Compound; Space group; System; Method; Remark; Lowest charge state that is stable [e]
hexagonal La₂O₃; -; Zn in an interstitial position (Znᵢ); HSE06; "a lower state may be missing; a further charge may be stable; this method missed its lab check"; -4
GaAlSb₂; P-4m2; substitutional Ni impurity at the Al site (Ni_{Al}), chemically ordered alloy; HSE06; "a charge may not be stable; this method missed its lab check"; -2
MgZnSe₂; P-4m2; Cl in an interstitial position (Clᵢ), chemically ordered alloy; HSE06; "a lower state may be missing; a further charge may be stable; this method missed its lab check"; -1
ferroelectric orthorhombic ZrO₂; -; substitutional Nb impurity at the Zr site (Nb_{Zr}); HSE06; "a charge may not be stable; the carriers may be the host's own; a further charge may be stable; this method missed its lab check"; -5
HfZrO₄; P-1; substitutional Mn impurity at the Hf site (Mn_{Hf}), chemically ordered alloy; HSE06; this method missed its lab check; -2
cubic Sc₂O₃; -; Co in an interstitial position (Coᵢ); HSE06; "a lower state may be missing; a charge may not be stable; a further charge may be stable; this method missed its lab check"; -2
hafnon (HfSiO₄); -; substitutional Ir impurity at the Si site (Ir_{Si}); DD-RSH-CAM; a further charge may be stable; -5
ZrSiO4; I41/amd; interstitial Ti; DD-RSH-CAM; "a lower state may be missing; the carriers may be the host's own; a charge may not be stable; a further charge may be stable; this method missed its lab check"; -2
CdTe; -; Si in an interstitial position (Siᵢ); DD-RSH-CAM; "a lower state may be missing; this method missed its lab check"; 0.00
trigonal LiNbO₃; -; substitutional B impurity at the Nb site (B_{Nb}); r2SCAN with HSE06 band edges; -; -2
wurtzite BeO; P63mc; Sc on Be's site; HSE06; "a charge may not be stable; this method missed its lab check"; -5
Mg₃CdTe₄; P-43m; substitutional Ir impurity at the Cd site (Ir_{Cd}), chemically ordered alloy; HSE06; -; -1
MgZn₇Se₈; F-43m; substitutional Bi impurity at the Mg site (Bi_{Mg}), chemically ordered alloy; HSE06; a further charge may be stable; 0.00
rutile MgF2; P42/mnm; Au on Mg's site; DD-RSH-CAM; "a further charge may be stable; this method missed its lab check"; -3
Al₄Sb₃As; P-43m; substitutional F impurity at the Sb site (F_{Sb}), chemically ordered alloy; HSE06; a charge may not be stable; -2
trigonal YOF; -; substitutional vanadium impurity at the Y site; r2SCAN with HSE06 band edges; "the carriers may be the host's own; a charge may not be stable; this method missed its lab check"; -3
luzonite Ga₃AlAs₄; P-43m; substitutional Ru impurity at the Ga site (Ru_{Ga}), chemically ordered alloy; HSE06; a charge may not be stable; -2
ScAl7N8; Cm; Bi on Al's site, an ordered alloy, on the 2a site with 4 N neighbours at a mean 1.91 Å; DD-RSH-CAM; "a charge may not be stable; a further charge may be stable"; -4
AlAs; -; substitutional Re impurity at the Al site (Re_{Al}); r2SCAN with HSE06 band edges; a charge may not be stable; -1
rhombohedral perovskite LaAlO₃; -; substitutional Bi impurity at the La site (Bi_{La}); r2SCAN with HSE06 band edges; "a charge may not be stable; a further charge may be stable"; -2
zinc-blende AlP; F-43m; substitutional Rh impurity at the Al site (Rh_{Al}); HSE06; -; -1
WO₃; P2₁/c; substitutional N impurity at the O site (N_{O}), 4e site, 2-fold W coordination, ⟨d⟩ = 1.97 Å; HSE06; not checked against measurements; -1
Al7BN8; Cm; Bi substituting for Al, an ordered alloy, on the 4b site with 4 N neighbours at a mean 1.88 Å; r2SCAN with HSE06 band edges; "the carriers may be the host's own; a charge may not be stable"; -2
alpha-Bi₂Se₃; -; Pt in an interstitial position (Ptᵢ); r2SCAN+rVV10 with HSE06 band edges; "a lower state may be missing; a further charge may be stable; this method missed its lab check"; 0.00